Computed values

Formula & Space group & System & Functional & Remark & Result \\
\hline
Ca2 O3 V1 & P$\bar{3}$m1, #164 & - & HSE06 & - & net spin moment 0.00 μB per atom \\
AuRh2Te4 & P-1 & - & r²SCAN+rVV10 & - & net spin moment 0.00 μB per atom \\
Hf1 K1 N5 Sc2 Ta1 (0001) surface & R3m, #160 & - & r²SCAN+rVV10 & - & γ$_{surf}$ 0.86 J m⁻² \\
Ag1 Ge20 N40 Zn19 & P1, #1 & - & r2SCAN & the magnetic order is undecided & largest atom-resolved magnetic moment 0.26 Bohr magnetons; magnetization 0.01 T; lowest energy among non-FM spin configurations, referenced to FM 0.0 meV per magnetic atom \\
Ta7N9 & P321 & (01-11) surface & r2SCAN & - & γ$_{surf}$ 2.09 J m⁻² \\
oxammite ((NH$_{4}$)$_{2}$C$_{2}$O$_{4}$·H$_{2}$O) & - & - & r²SCAN+rVV10 & - & theoretical density 1.59 g/cm³; decomposition energy (negative if stable) 25 meV per atom; atomization energy per atom 4.16 eV per atom \\
Rb4Mo14N21 & P-6 & - & PBEsol & - & mean atomic volume 12.6 Å³ per atom \\
Hf3 K1 N4 & R$\bar{3}$m, #166 & - & r2SCAN & - & Wulff-averaged surface energy 0.92 J m⁻²; relative area of the most exposed facet family in the Wulff construction 54 %; equilibrium crystal shape (ECS) flatness 2.33; elongation of the equilibrium morphology 1; sphericity of the Wulff shape 0.75; formation energy at a particle size of 5 nm -1.538 eV per atom \\
Ba4 Bi4 Hf1 (100) surface & P$\bar{4}$3n, #218 & - & r²SCAN+rVV10 & - & γ$_{surf}$ 0.66 J m⁻² \\
ordered RbCdBr$_{0.5}$Cl$_{2.5}$ & Pmc2$_{1}$, #26 & - & r²SCAN+rVV10 & - & E$_{form}$ -1.75 eV per atom \\
LiYGeSe4 & Pnma & - & HSE06 & - & calculated VBM–CBM gap 1.88 eV \\
Ir1 Ru1 Y2 & Fm$\bar{3}$m, #225 & - & r2SCAN & - & mean atomic volume 19.7 Å³ per atom \\